At the r2SCAN+rVV10 level, P6/mmm TaB2(10-11) on P21/c As2S3(010) (remark: this method failed a lab check: work of separation) shows an interfacial work of separation of 0.786 J m-2.
At the r2SCAN+rVV10 level, the Pt₂Ge(101̄0) [P6̄2m]/YB₂(101̄1) [P6/mmm] interface shows an interfacial work of separation of 3.63 J m-2, a smallest cross-interface atomic separation of 2.21 Å and a work function difference (Pt₂Ge minus YB₂) of 1.73 eV.
According to r2SCAN+rVV10, Pnma NiGe(001) on Cmc21 Zn2PN3(100) (remark: this method failed a lab check: work of separation) has an interfacial work of separation of 1.83 J m-2.
According to r2SCAN+rVV10, P6/mmm NbB2(10-11) on I41/amd YVO4(110) (remark: this method failed a lab check: work of separation) has an interfacial work of separation of 1.06 J m-2.
At the r2SCAN+rVV10 level, the GeTe(112̄0) [R3m]/BN(100) [F4̄3m] interface shows an interfacial work of separation of 0.925 J m-2 and a smallest cross-interface atomic separation of 1.89 Å.
At the r2SCAN+rVV10 level, the GeTe(112̄0) [R3m]/Sc₂S₃(001) [Fddd] interface shows an interfacial work of separation of 0.422 J m-2, a smallest cross-interface atomic separation of 2.46 Å and an interfacial dipole energy of 0.0912 eV.
At the r2SCAN+rVV10 level, the GaP(100) [F4̄3m]/WO₃(001) [P4/nmm] interface shows an interfacial work of separation of 1.18 J m-2, a smallest cross-interface atomic separation of 1.91 Å and an interfacial dipole energy of -0.165 eV.
At the r2SCAN+rVV10 level, the Au(111) [Fm3̄m]/KLaTe₂(101̄4) [R3̄m] interface (remark: this method failed a lab check: work of separation) shows an interfacial work of separation of 0.905 J m-2.
According to r2SCAN+rVV10, the Sb(0001)–BiOCl(001) interface (remark: this method failed a lab check: a work of adhesion's change between two substrates) has an interfacial work of separation of 0.270 J m-2.
At the r2SCAN+rVV10 level, P63mc BeO(10-10) on R-3m TlBiS2(10-14) shows an interfacial work of separation of 0.776 J m-2, a smallest cross-interface atomic separation of 2.31 Å and an interfacial dipole energy of 0.401 eV.
According to r2SCAN+rVV10, the Sr₃P₄(110) [Fdd2]/BaTiO₃(100) [P4mm] interface has an interfacial work of separation of 1.21 J m-2, a smallest cross-interface atomic separation of 2.39 Å and an interfacial dipole energy of -0.723 eV.
According to r2SCAN+rVV10, the CaHBr(001) [P4/nmm]/SrNb₂O₆(010) [P2₁/c] interface has an interfacial work of separation of 0.339 J m-2, a smallest cross-interface atomic separation of 2.87 Å and an interfacial dipole energy of 0.0573 eV.
At the r2SCAN+rVV10 level, P-43m Cu3VSe4(110) on P63/mmc MoS2(0001) shows an interfacial work of separation of 0.431 J m-2, a smallest cross-interface atomic separation of 2.19 Å and an interfacial dipole energy of 0.127 eV.
At the r2SCAN+rVV10 level, Au(111) on CaTiO3(001) (orthorhombic perovskite structure) (remark: this method failed a lab check: a work of adhesion's change between two substrates) shows an interfacial work of separation of 0.720 J m-2, an adhesion work (no more than twice the surface energy of the metal) of 0.721 J m-2 and a contact angle (CA) of 114 deg.
At the r2SCAN+rVV10 level, the RuAl(110) [Pm3̄m]/FeNi₃(110) [Pm3̄m] interface shows an interfacial work of separation of 4.23 J m-2, a smallest cross-interface atomic separation of 2.34 Å and a work function difference (RuAl minus FeNi₃) of 0.456 eV.
At the r2SCAN+rVV10 level, the KI(110) [Fm3̄m]/Al₂O₃(011̄2) [R3̄c] interface, lattice match 2 shows an interfacial work of separation of 0.340 J m-2, a smallest cross-interface atomic separation of 2.76 Å and an interfacial dipole energy of -0.730 eV.